A Ga atom (neighbours O at 1.85, 1.87 and 1.92 Å; nearest metal Zn at 3.12 Å; 1.91 Å from the defect) with the most spin in its sphere at an O vacancy holding one H (charge 0; as H on metal; the missing O was bonded to 2 Ga and 1 Zn; nearest metals Zn at 1.8 Å, Ga at 1.9 Å, Ga at 1.9 Å, Zn at 3.2 Å and In at 3.3 Å) in amorphous form of InGaZnO4 was studied in HSE06 on r2SCAN geometries (remark: not checked against measurements; a learned potential made the glass; it may ionize in a larger cell; this method's Ga and In couplings were 30 to 70% too small in two measured radicals; the isotropic part lacks core polarization; this form is never the stable one in HSE06), where its Fermi contact term of the ⁶⁹Ga nucleus equals 3287 MHz, its smallest-magnitude ⁶⁹Ga A-tensor principal value equals 3209 MHz, its principal value of A(⁶⁹Ga) with the second-largest magnitude equals 3210 MHz and its ⁶⁹Ga hyperfine coupling A_zz (largest-magnitude principal value) equals 3442 MHz.
Within r2SCAN, a Ga atom (neighbours O at 1.86, 1.88, 1.89 and 1.92 Å; nearest metal Ga at 2.99 Å; 3.99 Å from the defect) at an O vacancy holding one H (charge 0; as H on metal; the missing O was bonded to 3 Ga; nearest metals Ga at 1.2 Å, Ga at 1.8 Å, Ga at 2.5 Å, Ga at 3.1 Å and Ga at 3.2 Å) in amorphous form of Ga2O3 (remark: not checked against measurements; a learned potential made the glass; this method's Ga and In couplings were 30 to 70% too small in two measured radicals; the isotropic part lacks core polarization; this form is never the stable one in HSE06) is found to have a Fermi contact term of the ⁶⁹Ga nucleus of 42.5 MHz, a smallest-magnitude ⁶⁹Ga A-tensor principal value of 40.2 MHz, a principal value of A(⁶⁹Ga) with the second-largest magnitude of 41.1 MHz and a ⁶⁹Ga hyperfine coupling A_zz (largest-magnitude principal value) of 46.1 MHz.
Within HSE06 on r2SCAN geometries, a Ga atom (neighbours O at 1.79, 1.83 and 1.86 Å; nearest metal Zn at 2.78 Å; 1.91 Å from the defect) with the most spin in its sphere at an O vacancy (charge +1; the missing O was bonded to 1 Ga and 2 Zn; nearest metals Zn at 1.7 Å, Ga at 1.9 Å, Zn at 2.1 Å, Ga at 3.1 Å and Ga at 3.4 Å) in amorphous oxide of Ga and Zn in the atomic ratio 1:1 (remark: not checked against measurements; a learned potential made the glass; this method's Ga and In couplings were 30 to 70% too small in two measured radicals; the isotropic part lacks core polarization; this form is never the stable one in HSE06) is found to have a Fermi contact term of the ⁶⁹Ga nucleus of 1113 MHz, a smallest-magnitude ⁶⁹Ga A-tensor principal value of 1045 MHz, a principal value of A(⁶⁹Ga) with the second-largest magnitude of 1045 MHz and a ⁶⁹Ga hyperfine coupling A_zz (largest-magnitude principal value) of 1250 MHz.
Within HSE06 on r2SCAN geometries, a Ga atom (neighbours O at 1.81, 1.86, 1.88 and 1.93 Å; nearest metal Zn at 2.93 Å; 4.47 Å from the defect) at an O vacancy (charge +1; the missing O was bonded to 3 Ga; nearest metals Ga at 1.9 Å, Ga at 2.1 Å, Ga at 2.2 Å, Zn at 2.9 Å and Ga at 3.0 Å) in amorphous oxide of Ga and Zn in the atomic ratio 5:1 (remark: not checked against measurements; a learned potential made the glass; it may ionize in a larger cell; this method's Ga and In couplings were 30 to 70% too small in two measured radicals; the isotropic part lacks core polarization; this form is never the stable one in HSE06) is found to have a Fermi contact term of the ⁶⁹Ga nucleus of 146 MHz, a smallest-magnitude ⁶⁹Ga A-tensor principal value of 142 MHz, a principal value of A(⁶⁹Ga) with the second-largest magnitude of 142 MHz and a ⁶⁹Ga hyperfine coupling A_zz (largest-magnitude principal value) of 153 MHz.
A Ga atom (neighbours O at 1.78, 1.83, 1.88 and 1.90 Å; nearest metal Ga at 2.97 Å; 4.34 Å from the defect) at an O vacancy (charge +1; the missing O was bonded to 3 Ga; nearest metals Ga at 1.8 Å, Ga at 1.8 Å, Ga at 2.6 Å, Ga at 3.5 Å and Ga at 3.5 Å) in amorphous Ga-Zn oxide (Ga:Zn = 2:1) was studied in r2SCAN (remark: not checked against measurements; a learned potential made the glass; this method's Ga and In couplings were 30 to 70% too small in two measured radicals; the isotropic part lacks core polarization; this form is never the stable one in HSE06), where its Fermi contact term of the ⁶⁹Ga nucleus equals 56.8 MHz, its smallest-magnitude ⁶⁹Ga A-tensor principal value equals 54.1 MHz, its principal value of A(⁶⁹Ga) with the second-largest magnitude equals 54.4 MHz and its ⁶⁹Ga hyperfine coupling A_zz (largest-magnitude principal value) equals 61.9 MHz.
A Ga atom (neighbours O at 1.85, 1.86, 1.90 and 1.92 Å; H at 2.06 Å; nearest metal Ga at 3.00 Å; 2.06 Å from the defect) at an O vacancy holding two H (charge +1; as two H on metals; the missing O was bonded to 1 In and 3 Ga; nearest metals Ga at 2.1 Å, Ga at 2.3 Å, In at 2.3 Å, Ga at 2.9 Å and In at 3.6 Å) in amorphous oxide of In and Ga in the atomic ratio 1:5 was studied in r2SCAN (remark: a learned potential made the glass; the structure isn't a minimum in HSE06; this method's Ga and In couplings were 30 to 70% too small in two measured radicals; the isotropic part lacks core polarization; this form is never the stable one in HSE06), where its Fermi contact term of the ⁶⁹Ga nucleus equals -133 MHz, its smallest-magnitude ⁶⁹Ga A-tensor principal value equals -114 MHz, its principal value of A(⁶⁹Ga) with the second-largest magnitude equals -139 MHz and its ⁶⁹Ga hyperfine coupling A_zz (largest-magnitude principal value) equals -145 MHz.
A Ga atom (neighbours O at 1.81, 1.83 and 1.86 Å; nearest metal Zn at 2.82 Å; 1.77 Å from the defect) with the most spin in its sphere at an O vacancy (charge +1; the missing O was bonded to 2 Ga and 1 Zn; nearest metals Ga at 1.8 Å, Ga at 1.8 Å, Zn at 2.1 Å, Ga at 2.9 Å and Zn at 3.5 Å) in non-crystalline In–Ga–Zn oxide with [In]:[Ga]:[Zn] = 1:3:2 was studied in HSE06 on r2SCAN geometries (remark: not checked against measurements; a learned potential made the glass; this method's Ga and In couplings were 30 to 70% too small in two measured radicals; the isotropic part lacks core polarization; this form is never the stable one in HSE06), where its Fermi contact term of the ⁶⁹Ga nucleus equals 937 MHz, its smallest-magnitude ⁶⁹Ga A-tensor principal value equals 880 MHz, its principal value of A(⁶⁹Ga) with the second-largest magnitude equals 886 MHz and its ⁶⁹Ga hyperfine coupling A_zz (largest-magnitude principal value) equals 1044 MHz.
Within r2SCAN, a Ga atom (neighbours O at 1.79, 1.83 and 1.84 Å; nearest metal Ga at 2.88 Å; 1.75 Å from the defect) at an O vacancy (charge +1; the missing O was bonded to 2 Ga and 1 Zn; nearest metals Ga at 1.7 Å, Ga at 1.7 Å, Zn at 2.2 Å, Zn at 2.7 Å and Zn at 3.6 Å) in amorphous oxide of Ga and Zn in the atomic ratio 1:2 (remark: not checked against measurements; a learned potential made the glass; this method's Ga and In couplings were 30 to 70% too small in two measured radicals; the isotropic part lacks core polarization; this form is never the stable one in HSE06) is found to have a Fermi contact term of the ⁶⁹Ga nucleus of 345 MHz, a smallest-magnitude ⁶⁹Ga A-tensor principal value of 301 MHz, a principal value of A(⁶⁹Ga) with the second-largest magnitude of 302 MHz and a ⁶⁹Ga hyperfine coupling A_zz (largest-magnitude principal value) of 433 MHz.
A Ga atom (neighbours O at 1.83, 1.84 and 1.88 Å; nearest metal Ga at 2.78 Å; 1.69 Å from the defect) with the most spin in its sphere at an O vacancy (charge +1; the missing O was bonded to 2 Ga and 1 Zn; nearest metals Ga at 1.7 Å, Ga at 1.8 Å, Zn at 2.6 Å, Zn at 3.2 Å and Ga at 3.3 Å) in non-crystalline In–Ga–Zn oxide with [In]:[Ga]:[Zn] = 1:3:6 was studied in LAK on r2SCAN geometries (remark: not checked against measurements; a learned potential made the glass; the isotropic part lacks core polarization; this form is never the stable one in HSE06), where its Fermi contact term of the ⁶⁹Ga nucleus equals 820 MHz, its smallest-magnitude ⁶⁹Ga A-tensor principal value equals 756 MHz, its principal value of A(⁶⁹Ga) with the second-largest magnitude equals 759 MHz and its ⁶⁹Ga hyperfine coupling A_zz (largest-magnitude principal value) equals 944 MHz.